{"formula": "amorphous In-Ga-Zn oxide (In:Ga:Zn = 2:3:1)", "case": "O atom (bonded to 2 In and 1 Ga; 2.94 Å from the defect) at interstitial H (charge -1; as a hydroxyl; nearest metals Ga at 2.3 Å, Ga at 2.4 Å, In at 2.7 Å, In at 2.8 Å and In at 3.0 Å)", "xc": "r2SCAN meta-GGA", "remark": "not checked against measurements; a learned potential made the glass; metals trap two of the electrons, and in HSE06 such forms are almost never as stable as charge +1; includes a lasting rearrangement of the glass; without the cell's charged background, about 0.2 eV higher per unit of positive charge; with the core hole its sign may differ", "initial-state O 1s binding-energy shift (relative to its element's mean in the defect-free film) [eV]": 0.40, "initial-state O 1s binding-energy shift (relative to the same atom without the defect) [eV]": 0.10}
{"formula": "Ca/Zr co-substituted AlN in the layered hexagonal phase, kept flat, with cation-site fractions of 16.7% and 16.7%, respectively", "case": "film constrained in plane to the (0001) net of the wurtzite phase, equibiaxial strain +2%, alloy modeled by one Al32Ca8Zr8N48 SQS", "xc": "DFT (PBEsol)", "remark": "not checked against measurements", "energy relative to the wurtzite film [meV per formula unit]": 158.7}
{"formula": "fluorinated rutile SnO2(110), with 9.3 F per nm²", "case": "reaction Sn(OCH3)* + F* + CH3OH(g) → Sn(OCH3)2* + HF(g) at a top Sn atom (originally bonded to 5 O and 1 F), 1.29 nm² cell", "xc": "HSE06-D3(BJ)//r2SCAN+rVV10", "remark": "not checked against measurements; a state may be metastable; sensitive to the slab's thickness", "reaction energy of the ligand's uptake [eV]": 1.69}
{"formula": "Sr:Hf0.25Zr0.75O2 in the antipolar Pbca phase, 3.12 cation% Sr, with compensating V_O on 1.56% of O sites", "case": "σ = 0, single SQS configuration, Zr24Hf7SrO63", "xc": "r2SCAN+rVV10", "effective coordination number of Sr": 6.3, "mean bond length of Sr [Å]": 2.452, "effective coordination number of Zr": 6.7, "mean bond length of Zr [Å]": 2.144, "effective coordination number of Hf": 6.9, "mean bond length of Hf [Å]": 2.136}
{"formula": "ferroelectric orthorhombic HfO2", "case": "Y-on-Hf substitution, charge 0, spin 1/2, about C1 symmetry, nucleus: Hf with 7 O at 2.03 to 2.25 Å, 2.25 Å from the atom with the most spin", "xc": "DD-PBE0 on HSE06 geometries", "remark": "a lower, rearranged state exists; the defect's images may have set the spin's place; the electron may be partly the host's own", "net spin on the atom (in its Voronoi cell) [electrons]": -0.004}
{"formula": "amorphous In-Ga-Zn oxide (In:Ga:Zn = 3:1:2)", "case": "In atom (bonded to 6 O; 3.63 Å from the defect) at an O vacancy holding two H (charge 0; as two H on metals; the missing O was bonded to 1 In and 2 Zn; nearest metals Zn at 2.0 Å, In at 2.0 Å, Zn at 2.3 Å, In at 3.2 Å and Ga at 3.5 Å)", "xc": "HSE06 on r2SCAN geometries", "remark": "such values missed their lab check, which had only other elements; a learned potential made the glass", "quadrupole coupling C_Q of ¹¹⁵In [MHz]": -195}
{"formula": "reaction MoO2(acac)2* + O* → MoO2(acac)* + CH3C(O)2CHC(CH3)O* on Mo(111)", "case": "acac: acetylacetonate", "xc": "r2SCAN+rVV10//rev-vdW-DF2", "remark": "this method puts whole depositions too far uphill", "reaction energy (each species adsorbed separately) [eV]": -0.64}
{"formula": "α-Al2O3", "sg": "R-3c, rhombohedral", "case": "Ni interstitial, charge-neutral", "xc": "DFT (PBEsol)", "on-site force constant of Ni (softest direction) [eV/Å²]": 6.7, "on-site force constant of Ni (intermediate direction) [eV/Å²]": 14.7, "on-site force constant of Ni (stiffest direction) [eV/Å²]": 29.7}
{"formula": "α-PdCl2, (110) surface", "case": "ligand transfer Cl* + Hacac → acac* + HCl, which hands acac to a top Pd atom (originally bonded to 4 Cl), surface unit cell of 1.55 nm²", "xc": "r2SCAN+rVV10", "remark": "the product has a lower form", "length of the new O-Pd bond in the product [Å]": 2.08}
{"formula": "amorphous In-Ga-Zn oxide (In:Ga:Zn = 1:4:1)", "case": "In atom (bonded to 5 O; 3.73 Å from the defect) at an O vacancy holding one H (charge -1; as H on metal; the missing O was bonded to 2 Ga; nearest metals Ga at 1.9 Å, Ga at 2.3 Å, Zn at 2.6 Å, Ga at 2.9 Å and Zn at 3.0 Å)", "xc": "HSE06 on r2SCAN geometries", "remark": "such values missed their lab check, which had only other elements; a learned potential made the glass; metals trap two of the electrons, and in HSE06 such forms are almost never as stable as charge +1", "quadrupole coupling C_Q of ¹¹⁵In [MHz]": 192}
{"formula": "MgZnO2 (Pmc21) with Hf replacing 12.5% of the Mg atoms, i.e. 2.6×10²¹ Hf atoms per cm³", "case": "ordered alloy, periodic neutral dopants, undoped r2SCAN lattice, site symmetry m, no SOC", "xc": "LAK on r2SCAN geometries", "remark": "not checked against measurements; the host is distorted throughout the cell", "shift on doping of the lowest level into which the valence band edge splits [eV]": -0.428, "spectral weight of the lowest level into which the valence band edge splits [%]": 31, "shift on doping of the second-lowest level into which the valence band edge splits [eV]": -0.029, "spectral weight of the second-lowest level into which the valence band edge splits [%]": 43}
{"formula": "w-AlN", "case": "Li-on-Al substitution complexed with an O-on-N substitution, charge 0, spin 1/2, about Cs symmetry, nucleus: Al with 4 N at 1.87 to 1.89 Å, 1.89 Å from the atom with the most spin", "xc": "PBEsol on HSE06 geometries", "remark": "the isotropic part lacks core polarization", "isotropic ²⁷Al hyperfine coupling a [MHz]": -18.4, "axial ²⁷Al hyperfine coupling b (A∥ = a + 2b) [MHz]": 0.97}
{"formula": "a-SiCN:H with 21 at.% H (modeled as Si46N32C26H28)", "case": "reaction Si-N + H2 → Si-H + H-N of one molecule with one Si-N bond, for one representative 1.79 Å Si–N bond, attacked Si coordinated by 4 N, leaving N by 3 Si, at 115° and 124° to the breaking bond", "xc": "PBE0-D3(BJ) on r2SCAN+rVV10 geometries", "remark": "the glass is a bond-switching model; this glass's gap and easiest reactions may be those of defects", "calculated gap of the cell at Γ (before the molecule comes) [eV]": 4.65, "calculated gap of the cell at Γ (with the molecule beside it, before it reacts) [eV]": 4.67, "calculated gap of the cell at Γ (at the transition state) [eV]": 4.67, "calculated gap of the cell at Γ (in the product) [eV]": 4.62}
{"formula": "MoSi2", "sg": "I4/mmm, tetragonal", "case": "Mo on Si's site paired with one Si vacancy", "xc": "RPBE", "remark": "the same calculation in r2SCAN missed its lab check on diffusion in compounds; a lower path may exist; uses lower magnetic states in which it wasn't relaxed", "migration barrier (along c) [eV]": 2.92}
{"formula": "amorphous In-Ga-Zn oxide (In:Ga:Zn = 4:1:1)", "case": "O atom (neighbours Ga at 1.96 Å (which has 5 O), In at 2.19 Å (6 O), In at 2.19 Å (5 O), In at 2.32 Å (7 O); 3.99 Å from the defect) at an O vacancy with one H 2.6 Å away (charge -1; as H on metal; the missing O was bonded to 3 In and 1 Zn; the metals nearest to the vacant site are Ga at 1.7 Å, In at 1.7 Å, In at 2.5 Å, In at 2.9 Å and Zn at 3.2 Å)", "xc": "r2SCAN meta-GGA", "remark": "not checked against measurements; a learned potential made the glass; metals trap two of the electrons, and in HSE06 such forms are almost never as stable as charge +1; without the cell's charged background, about 0.2 eV higher per unit of positive charge; with the core hole its sign may differ", "initial-state O 1s binding-energy shift (relative to its element's mean in the defect-free film) [eV]": -0.42, "initial-state O 1s binding-energy shift (relative to the same atom without the defect) [eV]": -0.53}
{"formula": "ordered AlSb0.5As0.5", "sg": "P-4m2, tetragonal", "case": "Ti-on-Al substitution, atomically ordered alloy", "xc": "r2SCAN+rVV10 with HSE06 band edges", "remark": "a charge may not be stable; this method missed its lab check", "lowest stable charge [e]": -1}
{"formula": "amorphous ternary oxide containing indium and zinc in a mole ratio of 5 to 1", "case": "O atom (bonded to 3 In; 3.77 Å from the defect) at an O vacancy (charge 0; the missing O was bonded to 3 In; nearest metals In at 1.8 Å, In at 1.9 Å, In at 2.4 Å, Zn at 3.0 Å and In at 3.8 Å)", "xc": "LAK on r2SCAN geometries", "remark": "such values missed their lab check; a learned potential made the glass", "quadrupole coupling C_Q of ¹⁷O [MHz]": 3.95}
{"formula": "gaseous Ti(iPr)Cl3", "case": "name: trichloro(isopropyl)titanium", "xc": "G0W0@ωB97X-D3(BJ)//ωB97X-D3(BJ)", "remark": "not checked against measurements", "binding energy of occupied level 1 (counted from the highest, with levels of like energy grouped) [eV]": 9.9, "binding energy of occupied level 2 (counted from the highest, with levels of like energy grouped) [eV]": 11.5, "binding energy of occupied level 3 (counted from the highest, with levels of like energy grouped) [eV]": 11.9, "binding energy of occupied level 4 (counted from the highest, with levels of like energy grouped) [eV]": 12.5, "binding energy of occupied level 5 (counted from the highest, with levels of like energy grouped) [eV]": 12.9, "binding energy of occupied level 6 (counted from the highest, with levels of like energy grouped) [eV]": 13.0}
{"formula": "GaN(0001) with three F for every four top Ga atoms and adsorbed O3", "case": "associative (non-dissociative) adsorption at 0.95 nm⁻²", "xc": "r2SCAN+rVV10", "remark": "not checked against measurements; the gap nearly closes, so it's sensitive to the cell and method; the slab has an unscreened polarization field; a bond of the surface opens", "adsorption energy (negative if bound) [eV]": -1.27}
{"formula": "β-Si3N4(0001) with NH2 and NH coverages of 6.0 and 6.0 nm⁻²", "case": "band of the bend of NH bonded to two Si (the higher in wavenumber of 2 such; one mode per cell) at the reacting site before the step N-MoF5* + N2H4 → N-MoF4(NHNH2)* + HF (earlier: MoF6 binds at N-H and loses F as HF; one surface proton had also moved), 1.5 nm² supercell", "xc": "rev-vdW-DF2", "remark": "not checked against measurements", "infrared intensity (per cell, field normal to the surface) [km/mol]": 5.2}
{"formula": "volume diffusion of platinum in copper", "xc": "r2SCAN meta-GGA", "remark": "this method missed its lab check", "energy of the substitutional Pt above the most stable state of Pt there [eV]": 0.00, "energy of the pair of substitutional Pt and a vacancy on Cu sites above the most stable state of Pt there [eV]": 1.12}
{"formula": "the fourth transition state in the aqueous cleavage of the Si-N bond of SiF3-NHSiF3 (a cluster model of silicon nitride) by water", "case": "3 further explicit waters, in pure water, associative path; at this point: Si-N breaks", "xc": "ωB97M-V/SMD//B3LYP-D4", "Si-N Wiberg bond order (bond to the leaving group)": 0.22, "intrinsic atomic orbital charge on the central Si [e]": 2.06, "intrinsic atomic orbital charge on the leaving N [e]": -1.03}
{"formula": "Si on the Al site at the coincidence interface between IrAl(110) and Ta-terminated TaN(0001) in the WC structure", "case": "1 solute per 1.14 nm², 9:16 surface unit cell match, twist angle 5.9°, TaN strain -0.4% and -4.2%", "xc": "r2SCAN meta-GGA", "remark": "not checked against measurements; an idealized interface, with no sites tried inside the TaN; the host has moments that may be an artifact; the conductor would break within itself first", "free-surface segregation energy from a substitutional site in bulk IrAl (negative if bound) (solute on the TaN fracture surface) [eV]": 1.45}
{"formula": "atomic F adsorbed on Si-terminated IrSi(011) (axes b < a < c) precovered with 5.1 F per nm²", "case": "1.57 nm² cell", "xc": "optB88-vdW//rev-vdW-DF2", "remark": "the same calculation in rev-vdW-DF2 missed its lab check on clean surfaces; the surface itself rearranges; the layer rearranges into a higher form than its reference, and a lower one may exist; an adsorbed state may be short-lived", "adsorption energy (negative if bound) [eV]": -4.15, "change in adsorption energy from the clean surface (positive if weaker) [eV]": 1.33}
{"formula": "bare anatase-phase TiO2 (101) substrate", "case": "surface O atom (bonded to 2 Ti, and to Cl of the adsorbate; 0.1 Å above the adsorbate-free surface's top heavy atom) beside reacted ClF3 (split into ClF2 (on O) and F (on Ti)), surface coverage 0.86 nm⁻²", "xc": "r2SCAN ΔSCF on r2SCAN+rVV10 geometries", "remark": "its lab check passed, but had no case like this; other products may be lower", "core-level O 1s binding energy (from the vacuum level of the adsorbate-free surface, calibrated to one measured line) [eV]": 536.49, "core-level O 1s binding-energy shift (relative to the substrate's own line) [eV]": 0.91, "initial-state part of the O 1s shift (relative to the substrate's own line) [eV]": 0.66, "final-state (screening) part of the O 1s shift (relative to the substrate's own line) [eV]": 0.25}
{"formula": "HfZrO4", "sg": "Pc", "case": "Rh on Hf's site, net spin 0 μB at charge -1 and 1 μB at charge -2", "xc": "HSE06 hybrid DFT", "transition level above valence band (-1/-2) [eV]": 3.59, "transition level below conduction band (-1/-2) [eV]": 2.03}
{"formula": "interstitial H near the interface of pseudomorphic Ge on Si(001)", "case": "7.3 Å into the Ge from interface 1, bonded to 2 Ge at charge +1, bonded to 1 Ge at charge -1, Fermi level at the VBM of Ge, against H2 molecules", "xc": "HISS", "remark": "one site in one model; a charge may be bound only by the small cell; not checked against measurements", "formation energy (charge 0) [eV]": 2.13}
{"formula": "a-In–Ga–Zn–O with cation ratio In:Ga:Zn = 2:1:3", "case": "O atom (bonded to 2 In, 1 Ga and 1 Zn at 1.83 to 2.42 Å), undefected host, quenched structure no. 7", "xc": "HSE06 on r2SCAN geometries", "remark": "such values missed their lab check; a learned potential made the glass", "quadrupole coupling C_Q of ¹⁷O [MHz]": -2.67}
{"formula": "Al(111) (clean surface)", "case": "surface Al atom (bonded to 3 Al, and to F and N of the adsorbate; 1.1 Å above the adsorbate-free surface's top heavy atom) beside reacted NF3 (split into N (on Al) and 3 × F (on Al)), surface coverage 0.91 nm⁻²", "xc": "PBEsol ΔSCF on r2SCAN+rVV10 geometries", "remark": "its lab check passed, but had no case like this; other products may be lower", "core-level Al 2p3/2 binding energy (from the Fermi level, calibrated to one measured line) [eV]": 73.08, "core-level Al 2p3/2 binding-energy shift (relative to the substrate's own line) [eV]": 0.43}
{"formula": "thermal (plasma-free) ALD of Ru on Ru(10-11), Ru(chd)(CO)3 + CH3OH chemistry", "case": "doses: 10 Pa for 2 s then 100 Pa for 10 s, with 5 s purges, chd: 1,3-cyclohexadiene", "xc": "a mean-field microkinetic model on optB88-vdW//rev-vdW-DF2 (worse than guessing on published processes)", "remark": "this model missed its lab check; the precursor already loosens a ligand as it lands; the model has no sink for the precursor's carbon, so any that stays limits growth; self-limited growth, with solid C favoured; not yet steady; growth that counts as self-limited may still rise with the dose", "net Ru growth per cycle (400 °C) [atoms/nm²]": 11}
{"formula": "a Ga dangling bond (backed by three N) with added H near the interface of SiO2 on the polar faces of GaN", "case": "0.6 Å into the GaN from interface 1, the Ga face, (0001), of GaN against SiO2", "xc": "HSE06 hybrid DFT", "remark": "one site in one model; shallow levels aren't counted; a lower structure may be missing; a form with H as a separate proton is probably lower", "stable charge across the gap of GaN [e]": 0.00}
{"formula": "gaseous Hf(allyl)(NMe2)3⁺", "case": "doublet, cation of: (allyl)tris(dimethylamido)hafnium", "xc": "ωB97X-D3(BJ)", "zero-point energy [eV]": 8.603}